Computed values

Q: What does DFT-HSE06 give for a vacancy of O next to a vacancy of O in α-quartz SiO2 in P3221 (charge -1, spin 1/2, about C2 symmetry, nucleus: O with 2 Si at 1.60 to 1.68 Å, 3.83 Å from the atom with the most spin, mean of 2 alike)?
A: The ¹⁷O isotropic hyperfine coupling constant is -47.4 MHz, the ¹⁷O dipolar hyperfine coupling T (A∥ = a$_{iso}$ + 2T) is -7.07 MHz, the ¹⁷O quadrupole coupling constant is -4.92 MHz, the electric field gradient asymmetry parameter is 0.31, the Voronoi spin population of the atom is 0.049 electrons and the site-projected net spin of s character (PAW sphere) is 0.005 electrons.

Q: What does DFT-HSE06 give for the point defect Co$_{\mathrm{Hf}}$ in monoclinic hafnia in P2$_1$/c (charge -1, spin 2, about C1 symmetry, nucleus: O with 3 Hf at 2.10 to 2.19 Å and 1 Co at 2.31 Å, 2.31 Å from the atom with the most spin)?
A: The ¹⁷O isotropic hyperfine coupling constant is -7.67 MHz, the ¹⁷O dipolar hyperfine coupling T (A∥ = a$_{iso}$ + 2T) is -2.45 MHz, the ¹⁷O quadrupole coupling constant is -1.23 MHz, the electric field gradient asymmetry parameter is 0.31, the Voronoi spin population of the atom is 0.045 electrons and the site-projected net spin of s character (PAW sphere) is 0.004 electrons.

Task: estimate the DD-PBE0 on HSE06 geometries result for Ge on Al's site next to interstitial H in α-Al2O3 in R-3c (charge -1, spin 1/2, about C3 symmetry, nucleus: O with 3 Al at 1.80 to 1.90 Å, 2.46 Å from the atom with the most spin, mean of 3 alike).
Answer: ¹⁷O isotropic hyperfine coupling constant -52.1 MHz, ¹⁷O dipolar hyperfine coupling T (A∥ = a$_{iso}$ + 2T) -10.2 MHz, ¹⁷O quadrupole coupling constant 2.51 MHz and Voronoi spin population of the atom 0.068 electrons